DFT-PBEsol predicts that BaRhIrSn2 (I-4m2) has a B0 of 78 GPa. DFT-PBEsol predicts that GeO₆Si₂ (C222) (remark: doubtful) has a mh* (harmonic average over directions) of 2.997 m₀. PET-OMat-S (machine-learned potential) predicts that Co₇W (Fm3̄m) (remark: without LO-TO splitting) has a highest optical phonon frequency at Γ of 270 cm-1. DFT-HSE06 predicts that Hf₂STe₃ (P3̄m1) has a calculated bandgap energy of 0.0 eV. DFT-PBEsol gives KNaO₆Ta₂ (Amm2) a lowest q = 0 optical phonon frequency ν_opt (minus sign if imaginary) of 40.49 cm-1, a one-third of the trace of the high-frequency dielectric tensor of 5.409 and an isotropically averaged refractive index n(λ → ∞) of 2.326. DFT-HSE06 predicts that Ag₂HgSe₂SnTe₂ (C2) has a V/N of 31 A^3/atom. DFT-r2SCAN gives BaBrLaO₂ (I4mm) a formation enthalpy of -3.2 eV/atom. CHGNet 0.3.0 (machine-learned potential) gives FeLa₂ScSe₆ (Fm3̄m) (at 2 GPa) a V/N of 22 A^3/atom. DFT-PBEsol predicts that Sr3MnBi2O9 (P-3m1) has a density of states N(E) averaged over approximately EF ± 0.4 eV of 0.091 states/eV per atom, a spin polarization around the Fermi energy of 9.71 % and a largest on-site spin moment of 2.665 μB. DFT-PBEsol gives Hf6CoSe2 (P-62m) a V/N of 18 A^3/atom. MACE-MPA-0 (machine-learned potential) gives C₄CrNb₂Zr (R3m) an elastic modulus C44 of 176.4 GPa, a Poisson's ratio (Voigt–Reuss–Hill average) of 0.269, an aggregate compressional wave velocity VP of 8.294 km s⁻¹, a speed of sound (shear waves, polycrystal) of 4.665 km s⁻¹ and an elastic-constant Debye temperature TD of 694.7 K. PET-OMat-S (machine-learned potential) gives Ni₃Pt₄W₂ (C2/m) (remark: without LO-TO splitting) a highest optical phonon frequency at Γ of 222 cm-1.